Formula & Space group & System & observed & Method & Result \\
\hline
elemental sodium & C2/m & - & Na (Im-3m): plasma energy 5.91 eV (from optical plasma edge, core polarisation neglected) & DFT (PBEsol) & density of states within about 0.2 eV of the Fermi energy 0.472 states/eV per atom; Fermi velocity averaged over the Fermi surface 10.02 10⁵ m/s; intraband plasma frequency ωp (isotropic average) 6.026 eV; direction-averaged resistivity scaling figure of merit (ρ0λ) 13.98 10⁻¹⁶ Ω m²; E − E_bcc -2.57 meV/atom \\
rock salt yttrium monoarsenide & Fm-3m & - & - & DFT (PBE) & density of states within about 0.2 eV of the Fermi energy 0.111 states/eV per atom; intraband plasma frequency ωp (isotropic average) 2.271 eV; direction-averaged resistivity scaling figure of merit (ρ0λ) 65.47 10⁻¹⁶ Ω m² \\
Pd & Fm-3m & at 15 GPa & Pd (Fm-3m) at ambient pressure: plasma energy 6.5 eV (crystalline, Drude fit) & r2SCAN meta-GGA & density of states within about 0.2 eV of the Fermi energy 1.908 states/eV per atom; Fermi velocity averaged over the Fermi surface 3.132 10⁵ m/s; intraband plasma frequency ωp (isotropic average) 7.816 eV; direction-averaged resistivity scaling figure of merit (ρ0λ) 4.191 10⁻¹⁶ Ω m² \\
AlB2-type YB2 & P6/mmm & - & - & DFT (PBEsol) & density of states within about 0.2 eV of the Fermi energy 0.330 states/eV per atom; Fermi velocity averaged over the Fermi surface 6.010 10⁵ m/s; intraband plasma frequency ωp (isotropic average) 5.277 eV; free-carrier plasma energy in the ab plane 5.515 eV; c-axis Drude plasma frequency 4.766 eV; direction-averaged resistivity scaling figure of merit (ρ0λ) 11.20 10⁻¹⁶ Ω m² \\